Relaxed structures from a DFT study of Ca on Al's site at the intrinsic stacking fault on (111) in AlN (F-43m)

They can include metastable forms, forms that only their symmetry keeps from distorting, and reference structures, such as a clean host or a free molecule. Many lattices were held, and may come from another functional. Learned potentials proposed many of the starting structures, and made any amorphous part.

A periodic cell with the fault and a point defect at one site (131 Al, 1 Ca and 132 N atoms, charge -1), relaxed in r2SCAN:
264
Lattice="9.2651 -5.3492 0 0 10.6984 0 0 0 27.6933" pbc="T T T"
Al 7.719 -2.675 0.013
Al 0 0 0.01
Al 3.087 -0.001 0.01
Al 6.174 0 0.01
Al 9.263 0 0.013
Al 1.543 2.674 0.01
Al 4.631 2.674 0.01
Al 7.721 2.674 0.013
Al 3.087 5.347 0.01
Al 6.176 5.349 0.013
Al 1.543 8.022 0.013
Al 4.631 8.022 0.013
N 7.718 -2.674 1.901
N 0.001 0.001 1.894
N 3.087 0 1.896
N 6.172 0.001 1.894
N 9.262 0.001 1.901
N 1.543 2.674 1.896
N 4.631 2.674 1.896
N 7.721 2.675 1.901
N 3.087 5.345 1.894
N 6.176 5.35 1.901
N 1.542 8.022 1.901
N 4.631 8.022 1.901
Al 1.543 -0.891 2.531
Al 4.631 -0.891 2.531
Al 7.714 -0.889 2.53
Al -0.001 1.783 2.531
Al 3.087 1.783 2.531
Al 6.175 1.783 2.531
Al 9.264 1.783 2.54
Al 1.543 4.457 2.531
Al 4.631 4.457 2.531
Al 7.725 4.461 2.53
Al 3.087 7.126 2.53
Al 6.175 7.132 2.54
N 6.175 -3.566 4.428
N 1.545 -0.891 4.414
N 4.629 -0.891 4.414
N 7.706 -0.883 4.411
N 0 1.785 4.414
N 3.087 1.784 4.414
N 6.174 1.785 4.414
N 9.264 1.784 4.428
N 1.542 4.456 4.414
N 4.632 4.456 4.414
N 7.733 4.466 4.411
N 3.087 7.118 4.411
Al 9.251 -1.775 5.036
Al 6.188 3.574 5.036
Al 3.087 8.901 5.036
Al 7.726 -4.453 5.061
Al 6.169 -1.779 5.061
Al 1.545 0.893 5.056
Al 4.629 0.893 5.056
Al 7.713 0.896 5.061
Al 3.087 3.564 5.056
Al 1.543 6.234 5.061
Al 4.631 6.234 5.061
Al 0.005 8.92 5.061
N 7.732 -4.446 6.948
N 6.161 -1.777 6.948
N 9.227 -1.761 6.9
N 1.549 0.896 6.939
N 4.626 0.896 6.939
N 7.708 0.903 6.948
N 3.088 3.56 6.939
N 6.213 3.588 6.9
N 1.54 6.226 6.948
N 4.635 6.226 6.948
N 0.014 8.921 6.948
N 3.088 8.874 6.9
Al 7.711 -2.66 7.581
Al 0.013 0.009 7.587
Al 3.088 -0.046 7.556
Al 6.162 0.009 7.587
Al 9.249 0.002 7.581
Al 1.503 2.699 7.555
Al 4.673 2.699 7.556
Al 7.729 2.689 7.581
Al 3.088 5.334 7.587
Al 6.192 5.351 7.581
Al 1.551 8.01 7.581
Al 4.625 8.01 7.581
N 3.089 -0.266 9.375
N 1.313 2.809 9.375
N 4.863 2.809 9.375
N 7.671 -2.655 9.473
N 0.011 0.007 9.48
N 6.166 0.007 9.48
N 9.225 0.035 9.474
N 7.771 2.694 9.474
N 3.089 5.338 9.48
N 6.218 5.385 9.474
N 1.535 7.972 9.473
N 4.642 7.973 9.474
Al 6.177 -3.565 10.108
Al 9.22 -3.54 10.084
Al 4.634 -0.942 10.084
Al 7.709 -0.883 10.102
Al 6.223 1.809 10.085
Al 1.5 4.486 10.084
Al 4.677 4.486 10.084
Al 7.734 4.466 10.102
Al 0 7.133 10.108
Al 3.089 7.118 10.102
Al 1.543 9.756 10.084
Ca 3.088 1.784 10.161
N 6.178 -3.565 12.01
N 1.541 -0.889 12.002
N 4.638 -0.889 12.002
N 7.726 -0.893 12.007
N 0.001 1.779 12.002
N 6.178 1.779 12.002
N 1.55 4.461 12.002
N 4.63 4.461 12.002
N 7.719 4.456 12.007
N 0.001 7.133 12.01
N 3.09 7.137 12.007
N 3.09 1.784 12.383
Al 7.722 -4.458 12.627
Al 3.09 -1.773 12.624
Al 6.179 -1.783 12.627
Al 7.723 0.891 12.627
Al 0.009 3.562 12.624
Al 6.17 3.562 12.624
Al 1.546 6.243 12.627
Al 4.633 6.243 12.627
Al 0 8.916 12.627
Al 1.526 0.881 12.697
Al 4.654 0.881 12.697
Al 3.09 3.59 12.697
N 3.09 -1.78 14.521
N 6.183 -1.788 14.519
N 7.729 0.89 14.519
N 0.004 3.565 14.521
N 6.176 3.565 14.521
N 9.263 3.561 14.519
N 1.544 6.247 14.519
N 4.636 6.247 14.519
N 7.716 6.24 14.519
N 1.503 0.867 14.58
N 4.677 0.867 14.581
N 3.09 3.616 14.581
Al 6.178 -3.566 15.127
Al 9.252 -3.565 15.148
Al 4.641 -0.905 15.148
Al 7.723 -0.892 15.127
Al 3.09 1.783 15.062
Al 6.193 1.784 15.148
Al 1.538 4.47 15.148
Al 4.643 4.47 15.148
Al 7.722 4.457 15.127
Al 0.002 7.132 15.127
Al 3.09 7.133 15.127
Al 1.539 9.794 15.148
N 6.179 -3.567 17.019
N 9.258 -3.561 17.032
N 4.634 -0.903 17.032
N 7.72 -0.891 17.019
N 3.09 1.782 16.993
N 6.188 1.788 17.032
N 1.536 4.462 17.032
N 4.644 4.462 17.033
N 7.726 4.459 17.019
N 0.002 7.132 17.019
N 3.09 7.128 17.019
N 1.546 9.795 17.032
Al 7.721 -4.458 17.632
Al 6.179 -1.786 17.632
Al 9.262 -1.781 17.636
Al 1.551 0.894 17.611
Al 4.629 0.894 17.611
Al 7.725 0.891 17.632
Al 3.09 3.559 17.611
Al 6.183 3.568 17.636
Al 1.545 6.242 17.632
Al 4.635 6.242 17.632
Al 0.001 8.913 17.632
Al 3.09 8.909 17.636
N 6.179 -1.786 19.529
N 1.547 0.891 19.518
N 4.633 0.891 19.518
N 7.724 0.89 19.529
N -0.001 3.566 19.532
N 3.09 3.564 19.518
N 6.18 3.566 19.532
N 1.545 6.241 19.529
N 4.634 6.241 19.529
N 7.721 6.239 19.529
N 0 8.913 19.529
N 3.09 8.912 19.532
Al 0.003 0 20.144
Al 3.09 0 20.141
Al 6.176 0 20.144
Al 1.547 2.673 20.141
Al 4.633 2.673 20.142
Al 3.089 5.345 20.144
Al 4.634 -2.676 20.15
Al 7.722 -2.676 20.15
Al 7.722 2.673 20.15
Al 0.002 5.348 20.15
Al 6.178 5.348 20.15
Al 1.545 8.023 20.151
N 7.721 -2.676 22.045
N 0.002 -0.001 22.041
N 3.089 -0.001 22.039
N 6.176 -0.001 22.041
N 1.545 2.673 22.039
N 4.633 2.673 22.039
N 7.722 2.673 22.045
N 0 5.348 22.045
N 3.089 5.346 22.041
N 6.177 5.348 22.045
N 1.544 8.022 22.045
N 4.633 8.022 22.045
Al 1.545 -0.893 22.666
Al 4.632 -0.893 22.666
Al 7.72 -0.892 22.667
Al 0.001 1.782 22.666
Al 3.089 1.781 22.663
Al 6.176 1.782 22.666
Al 1.544 4.455 22.665
Al 4.633 4.455 22.665
Al 7.722 4.457 22.667
Al 0 7.131 22.669
Al 3.089 7.129 22.667
Al 6.177 7.131 22.669
N 4.631 -0.893 24.559
N 7.719 -0.893 24.56
N 0 1.782 24.559
N 3.088 1.782 24.556
N 6.176 1.782 24.559
N 1.543 4.456 24.559
N 4.632 4.456 24.559
N 7.722 4.457 24.56
N -0.001 7.131 24.561
N 3.088 7.129 24.56
N 6.176 7.131 24.561
N 1.544 9.805 24.559
Al 7.721 -4.459 25.187
Al 6.175 -1.784 25.187
Al 9.264 -1.784 25.186
Al 1.544 0.89 25.184
Al 4.631 0.89 25.184
Al 7.72 0.891 25.187
Al 3.088 3.564 25.184
Al 6.177 3.565 25.186
Al 1.543 6.238 25.187
Al 4.632 6.238 25.187
Al 0 8.914 25.187
Al 3.088 8.913 25.186
N 7.72 -4.458 27.076
N 6.175 -1.784 27.076
N 9.263 -1.784 27.076
N 1.544 0.891 27.073
N 4.631 0.891 27.073
N 7.719 0.891 27.076
N 3.087 3.564 27.073
N 6.176 3.566 27.076
N 1.543 6.239 27.076
N 4.632 6.239 27.076
N 0 8.914 27.076
N 3.087 8.913 27.076

A periodic cell with the fault and a point defect at one site (131 Al, 1 Ca and 132 N atoms, charge -1), relaxed in r2SCAN:
264
Lattice="9.2651 -5.3492 0 0 10.6984 0 0 0 27.6933" pbc="T T T"
Al 7.711 -2.661 0.016
Al 0.015 0.008 0.022
Al 6.163 0.008 0.022
Al 9.249 0.002 0.016
Al 7.731 2.688 0.017
Al 3.089 5.333 0.022
Al 6.194 5.351 0.016
Al 1.551 8.008 0.016
Al 4.626 8.008 0.017
N 3.088 -0.277 1.804
N 1.304 2.813 1.805
N 4.872 2.813 1.804
N 7.669 -2.656 1.909
N 0.012 0.006 1.915
N 6.165 0.006 1.915
N 9.223 0.035 1.909
N 7.772 2.692 1.909
N 3.089 5.335 1.915
N 6.219 5.384 1.909
N 1.534 7.969 1.908
N 4.643 7.97 1.909
Al 6.177 -3.567 2.545
Al 9.219 -3.541 2.521
Al 4.634 -0.945 2.521
Al 7.708 -0.884 2.536
Al 6.223 1.808 2.521
Al 1.499 4.485 2.521
Al 4.678 4.485 2.52
Al 7.734 4.465 2.537
Al 0 7.132 2.545
Al 3.088 7.117 2.536
Al 1.543 9.754 2.52
Ca 3.088 1.783 2.554
N 6.177 -3.566 4.448
N 1.538 -0.889 4.439
N 4.639 -0.889 4.439
N 7.726 -0.895 4.44
N 0 1.776 4.439
N 6.177 1.776 4.439
N 1.55 4.461 4.439
N 4.628 4.461 4.439
N 7.716 4.454 4.44
N 0 7.132 4.448
N 3.089 7.138 4.44
N 3.088 1.783 4.76
Al 3.088 -1.773 5.055
Al 6.18 -1.781 5.062
Al 1.536 0.886 5.127
Al 4.641 0.886 5.127
Al 7.721 0.888 5.062
Al 0.009 3.561 5.056
Al 3.089 3.576 5.127
Al 6.168 3.56 5.056
Al 9.262 3.568 5.062
Al 1.548 6.242 5.062
Al 4.63 6.242 5.062
Al 7.721 6.237 5.062
N 3.089 -1.775 6.963
N 6.186 -1.785 6.967
N 1.515 0.874 7.03
N 4.662 0.874 7.029
N 7.727 0.885 6.967
N 0.007 3.562 6.963
N 3.088 3.6 7.029
N 6.17 3.562 6.963
N 9.257 3.564 6.967
N 1.547 6.249 6.967
N 4.63 6.249 6.967
N 7.715 6.234 6.967
Al 4.634 -2.667 7.58
Al 7.727 -2.68 7.58
Al 3.088 0.004 7.601
Al 6.195 -0.011 7.609
Al 1.548 2.672 7.601
Al 4.629 2.672 7.601
Al 7.715 2.669 7.58
Al 0.008 5.346 7.58
Al 6.169 5.346 7.58
Al 9.247 5.338 7.609
Al 3.089 5.37 7.609
Al 1.543 8.032 7.58
N 4.634 -2.67 9.484
N 7.725 -2.678 9.484
N 3.089 -0.002 9.504
N 6.189 -0.007 9.506
N 1.543 2.675 9.504
N 4.634 2.675 9.503
N 7.717 2.671 9.484
N 0.005 5.347 9.484
N 6.172 5.347 9.484
N 9.253 5.342 9.506
N 3.088 5.363 9.506
N 1.543 8.028 9.484
Al 6.177 -3.567 10.101
Al 1.541 -0.89 10.112
Al 4.636 -0.89 10.112
Al 7.73 -0.897 10.111
Al 0 1.779 10.112
Al 3.088 1.783 10.115
Al 6.177 1.779 10.112
Al 1.547 4.459 10.112
Al 4.63 4.459 10.112
Al 7.711 4.452 10.111
Al 0 7.132 10.101
Al 3.089 7.143 10.111
N 6.177 -3.566 12.001
N 9.264 -3.568 12.01
N 4.634 -0.892 12.009
N 7.726 -0.895 12.008
N 3.088 1.783 12.013
N 6.178 1.782 12.01
N 1.545 4.459 12.009
N 4.632 4.459 12.01
N 7.716 4.455 12.008
N 0 7.132 12.001
N 3.089 7.138 12.008
N 1.543 9.806 12.01
Al 3.089 -1.78 12.629
Al 6.179 -1.784 12.625
Al 1.544 0.891 12.629
Al 4.633 0.891 12.629
Al 7.723 0.89 12.626
Al 0.003 3.564 12.629
Al 3.088 3.567 12.629
Al 6.174 3.564 12.629
Al 9.263 3.565 12.625
Al 1.545 6.243 12.625
Al 4.632 6.243 12.625
Al 7.719 6.239 12.625
N 3.089 -1.782 14.512
N 6.178 -1.784 14.51
N 1.544 0.891 14.512
N 4.633 0.891 14.512
N 7.722 0.891 14.51
N 0.001 3.565 14.513
N 3.088 3.567 14.512
N 6.176 3.565 14.512
N 1.544 6.242 14.51
N 4.633 6.242 14.51
N 7.72 6.24 14.51
N -0.001 8.914 14.51
Al 6.177 -3.566 15.124
Al 1.544 -0.892 15.124
Al 4.633 -0.892 15.124
Al 7.722 -0.892 15.124
Al -0.001 1.782 15.124
Al 3.089 1.783 15.123
Al 6.178 1.782 15.124
Al 1.544 4.458 15.124
Al 4.633 4.458 15.124
Al 7.721 4.457 15.124
Al 0 7.132 15.124
Al 3.089 7.133 15.124
N 6.177 -3.566 17.006
N 1.544 -0.892 17.006
N 4.633 -0.892 17.006
N 7.721 -0.892 17.006
N 0 1.783 17.006
N 3.088 1.783 17.005
N 6.177 1.783 17.006
N 1.544 4.458 17.006
N 4.633 4.458 17.006
N 7.721 4.458 17.006
N 0 7.132 17.006
N 3.089 7.132 17.006
Al 7.721 -4.458 17.623
Al 3.088 -1.784 17.623
Al 6.177 -1.783 17.623
Al 1.545 0.891 17.621
Al 4.632 0.891 17.621
Al 7.721 0.891 17.623
Al 0 3.566 17.623
Al 3.089 3.566 17.621
Al 6.177 3.566 17.623
Al 1.544 6.241 17.623
Al 4.633 6.24 17.623
Al 0 8.915 17.623
N 7.721 -4.458 19.511
N 3.089 -1.784 19.512
N 6.177 -1.784 19.511
N 1.545 0.892 19.509
N 4.632 0.892 19.509
N 7.721 0.891 19.511
N 0 3.566 19.512
N 3.088 3.565 19.509
N 6.178 3.566 19.512
N 1.544 6.24 19.511
N 4.633 6.24 19.511
N 0 8.915 19.511
Al 4.633 -2.676 20.143
Al 7.72 -2.675 20.143
Al 0.001 0 20.139
Al 3.088 0 20.14
Al 6.176 0 20.139
Al 1.545 2.674 20.14
Al 4.633 2.674 20.14
Al 7.722 2.674 20.143
Al 0 5.35 20.143
Al 3.089 5.348 20.139
Al 6.177 5.35 20.143
Al 1.544 8.023 20.142
N 7.72 -2.674 22.029
N 0.003 0.001 22.022
N 3.089 0 22.025
N 6.174 0.001 22.022
N 1.545 2.674 22.025
N 4.633 2.674 22.025
N 7.722 2.675 22.029
N -0.001 5.35 22.029
N 3.089 5.345 22.022
N 6.178 5.35 22.029
N 1.544 8.022 22.029
N 4.633 8.022 22.029
Al 6.177 -3.566 22.668
Al 1.545 -0.891 22.659
Al 4.632 -0.891 22.659
Al 7.716 -0.889 22.658
Al 0.001 1.782 22.659
Al 3.089 1.783 22.659
Al 6.176 1.782 22.659
Al 1.545 4.457 22.659
Al 4.632 4.457 22.659
Al 7.727 4.46 22.658
Al 0 7.132 22.668
Al 3.089 7.126 22.657
N 1.547 -0.892 24.541
N 4.63 -0.892 24.541
N 7.707 -0.884 24.538
N 0.002 1.785 24.542
N 3.089 1.783 24.542
N 6.175 1.785 24.541
N 1.544 4.455 24.542
N 4.634 4.455 24.541
N 7.735 4.465 24.538
N 3.089 7.116 24.538
N 6.177 -3.566 24.556
N 0 7.132 24.556
Al 7.728 -4.454 25.189
Al 6.17 -1.78 25.189
Al 9.252 -1.776 25.162
Al 1.547 0.892 25.183
Al 4.63 0.893 25.183
Al 7.715 0.895 25.189
Al 3.089 3.563 25.183
Al 6.191 3.574 25.162
Al 1.545 6.233 25.189
Al 4.633 6.233 25.189
Al 0.007 8.918 25.189
Al 3.089 8.899 25.162
N 9.226 -1.76 27.026
N 6.216 3.589 27.026
N 3.089 8.87 27.026
N 7.734 -4.447 27.076
N 6.161 -1.778 27.076
N 1.551 0.895 27.066
N 4.626 0.895 27.066
N 7.709 0.902 27.076
N 3.089 3.559 27.066
N 1.541 6.224 27.076
N 4.636 6.224 27.076
N 0.016 8.92 27.076
Al 3.088 -0.052 27.68
Al 1.5 2.7 27.68
Al 4.677 2.7 27.68

A periodic cell with the fault and a point defect at one site (131 Al, 1 Ca and 132 N atoms, charge -1), relaxed in r2SCAN:
264
Lattice="9.2651 -5.3492 0 0 10.6984 0 0 0 27.6933" pbc="T T T"
Al 4.618 -2.667 0.015
Al 7.675 -2.648 -0.001
Ca -0.001 0 0.031
Al 3.134 0.025 -0.001
Al 6.176 0 0.023
Al 7.719 2.622 0
Al 1.588 2.702 0
Al 4.645 2.682 0.015
Al -0.001 5.333 0.015
Al 3.088 5.349 0.023
Al 6.13 5.374 0
Al 1.545 7.971 0
N 7.724 -2.671 1.918
N 3.088 -0.007 1.918
N 6.175 -0.001 1.926
N 9.264 0.005 1.918
N 1.538 2.678 1.918
N 4.627 2.672 1.918
N 7.714 2.676 1.918
N 3.087 5.349 1.926
N 6.174 5.343 1.918
N 1.549 8.026 1.918
N 4.635 8.021 1.918
N 9.264 5.349 2.237
Al 4.631 -0.895 2.541
Al 7.723 -0.89 2.541
Al 3.079 1.778 2.534
Al 6.172 1.784 2.541
Al 9.264 1.793 2.534
Al 1.54 4.459 2.541
Al 4.631 4.454 2.541
Al 3.09 7.133 2.541
Al 6.184 7.127 2.534
Al 9.264 -3.556 2.605
Al 7.711 4.452 2.605
Al 1.552 9.801 2.605
N 4.638 -0.898 4.445
N 7.721 -0.883 4.445
N 3.081 1.779 4.441
N 6.167 1.78 4.445
N 9.264 1.79 4.441
N 1.541 4.466 4.445
N 4.625 4.451 4.445
N 3.095 7.129 4.445
N 6.181 7.128 4.441
N 9.264 -3.533 4.506
N 7.69 4.44 4.507
N 1.572 9.789 4.507
Al 6.183 -1.786 5.059
Al 9.264 -1.762 5.085
Al 1.539 0.889 5.077
Al 4.625 0.886 5.059
Al 7.718 0.899 5.059
Al 3.079 3.563 5.059
Al 6.157 3.555 5.085
Al 9.264 3.57 5.077
Al 1.544 6.248 5.059
Al 4.637 6.235 5.059
Al 7.723 6.238 5.077
Al 3.105 8.904 5.085
N 7.719 -4.457 6.979
N 3.1 -1.791 6.982
N 6.181 -1.785 6.962
N 1.545 0.892 6.979
N 4.628 0.888 6.962
N 7.719 0.896 6.962
N -0.001 3.58 6.982
N 3.083 3.564 6.962
N 6.164 3.559 6.982
N 1.545 6.245 6.962
N 4.635 6.237 6.962
N -0.001 8.913 6.979
Al 4.641 -2.68 7.588
Al 7.723 -2.673 7.588
Al -0.001 0 7.591
Al 3.087 -0.004 7.588
Al 6.176 0 7.578
Al 1.54 2.676 7.588
Al 4.622 2.669 7.588
Al 7.717 2.676 7.588
Al 3.088 5.349 7.578
Al 6.176 5.345 7.588
Al -0.001 5.359 7.588
Al 1.547 8.025 7.588
N 4.638 -2.678 9.486
N 7.722 -2.673 9.487
N 0 0 9.49
N 3.09 -0.002 9.487
N 6.177 0 9.479
N 1.544 2.676 9.487
N 4.628 2.672 9.486
N 7.72 2.674 9.487
N 3.089 5.349 9.479
N 6.176 5.348 9.486
N 0 5.355 9.486
N 1.546 8.023 9.487
Al 6.18 -3.568 10.107
Al 1.545 -0.892 10.106
Al 4.634 -0.893 10.103
Al 7.722 -0.89 10.103
Al 0 1.784 10.107
Al 3.086 1.781 10.107
Al 6.175 1.782 10.103
Al 1.544 4.459 10.103
Al 4.631 4.456 10.103
Al 7.721 4.457 10.107
Al 0 7.135 10.107
Al 3.091 7.131 10.103
N 6.179 -3.566 12.001
N 1.546 -0.892 12.001
N 4.635 -0.892 11.999
N 7.722 -0.89 11.999
N 0.002 1.784 12.002
N 3.089 1.783 12.001
N 6.177 1.783 11.999
N 1.546 4.459 11.999
N 4.633 4.457 11.999
N 7.722 4.458 12.001
N 0.002 7.133 12.001
N 3.091 7.132 11.999
Al 7.723 -4.458 12.624
Al 3.091 -1.783 12.623
Al 6.179 -1.783 12.623
Al 1.546 0.891 12.624
Al 4.634 0.891 12.623
Al 7.722 0.892 12.623
Al 0.002 3.567 12.623
Al 3.089 3.566 12.623
Al 6.177 3.566 12.623
Al 1.546 6.242 12.623
Al 4.635 6.24 12.623
Al 0.002 8.916 12.624
N 7.723 -4.457 14.505
N 3.091 -1.783 14.505
N 6.179 -1.782 14.505
N 1.547 0.892 14.505
N 4.635 0.892 14.505
N 7.723 0.892 14.505
N 0.002 3.567 14.505
N 3.09 3.567 14.505
N 6.178 3.566 14.505
N 1.547 6.241 14.505
N 4.635 6.241 14.505
N 0.002 8.916 14.505
Al 6.179 -3.565 15.122
Al 1.546 -0.891 15.121
Al 4.635 -0.891 15.122
Al 7.723 -0.891 15.122
Al 0.002 1.784 15.121
Al 3.091 1.784 15.122
Al 6.179 1.783 15.122
Al 1.547 4.458 15.122
Al 4.634 4.458 15.122
Al 7.723 4.458 15.121
Al 0.002 7.132 15.122
Al 3.091 7.133 15.122
N 6.178 -3.565 17.002
N 1.546 -0.891 17
N 4.635 -0.89 17.001
N 7.723 -0.891 17.001
N 0.002 1.783 17
N 3.092 1.784 17.002
N 6.179 1.784 17.001
N 1.547 4.458 17.001
N 4.635 4.459 17.001
N 7.724 4.459 17
N 0.002 7.132 17.002
N 3.09 7.133 17.002
Al 7.723 -4.457 17.621
Al 3.09 -1.782 17.62
Al 6.179 -1.782 17.623
Al 1.547 0.892 17.621
Al 4.636 0.892 17.623
Al 7.723 0.892 17.623
Al 0.002 3.566 17.62
Al 3.091 3.568 17.623
Al 6.18 3.567 17.62
Al 1.547 6.241 17.623
Al 4.634 6.242 17.623
Al 0.002 8.916 17.621
N 7.723 -4.457 19.505
N 3.087 -1.781 19.503
N 6.177 -1.781 19.509
N 1.546 0.892 19.505
N 4.636 0.893 19.509
N 7.723 0.891 19.509
N 0.002 3.564 19.503
N 3.092 3.568 19.509
N 6.181 3.569 19.503
N 1.546 6.24 19.509
N 4.633 6.242 19.509
N 0.002 8.916 19.505
Al 4.629 -2.671 20.139
Al 7.723 -2.674 20.14
Al 0.002 0.001 20.139
Al 3.09 0.001 20.14
Al 6.179 0.001 20.148
Al 1.546 2.675 20.139
Al 4.64 2.679 20.139
Al 7.723 2.676 20.139
Al 0.002 5.344 20.139
Al 3.09 5.35 20.148
Al 6.179 5.35 20.139
Al 1.546 8.025 20.14
N 4.62 -2.666 22.018
N 7.721 -2.676 22.021
N 0.001 0.001 22.02
N 3.088 0.003 22.021
N 6.178 0.001 22.035
N 1.547 2.673 22.021
N 4.648 2.683 22.018
N 7.725 2.675 22.021
N 0.001 5.334 22.018
N 3.09 5.35 22.035
N 6.179 5.352 22.021
N 1.543 8.024 22.021
Al 6.164 -3.558 22.643
Al 3.103 1.792 22.643
Al 0.001 7.117 22.643
Al 1.543 -0.89 22.661
Al 4.628 -0.887 22.669
Al 7.722 -0.898 22.669
Al 0.001 1.781 22.661
Al 6.185 1.787 22.669
Al 1.546 4.451 22.669
Al 4.64 4.462 22.669
Al 7.724 4.46 22.661
Al 3.083 7.136 22.669
N 6.137 -3.543 24.505
N 1.538 -0.888 24.544
N 0 1.776 24.544
N 3.129 1.806 24.505
N 7.727 4.461 24.544
N 0 7.087 24.505
N 4.62 -0.88 24.555
N 7.718 -0.908 24.555
N 6.193 1.789 24.555
N 1.548 4.441 24.555
N 4.645 4.469 24.556
N 3.073 7.138 24.556
Al 7.677 -4.432 25.158
Al 3.074 -1.775 25.194
Al 6.16 -1.781 25.19
Al 1.589 0.918 25.157
Al 4.643 0.905 25.19
Al 7.728 0.876 25.19
Al 0 3.55 25.194
Al 3.105 3.568 25.19
Al 6.191 3.575 25.194
Al 1.538 6.226 25.19
Al 4.623 6.254 25.19
Al 0 8.864 25.157
N 7.48 -4.319 26.976
N 1.784 1.03 26.976
N -0.001 8.638 26.976
N 3.076 -1.777 27.087
N 6.134 -1.748 27.081
N 7.71 0.837 27.081
N 4.684 0.91 27.081
N -0.001 3.552 27.087
N 3.129 3.601 27.081
N 6.188 3.573 27.087
N 1.553 6.187 27.081
N 4.58 6.259 27.081
